Computed values

Compound  System  Method  Shortest V-O distance (center to ligand) [Å]  Longest V-O distance (center to ligand) [Å]  Smallest O-V-O angle [degrees]  Largest O-V-O angle [degrees]
gaseous VO(OEt)3  name: triethoxooxovanadium  ωB97X-D3(BJ)  1.561  1.759  108  111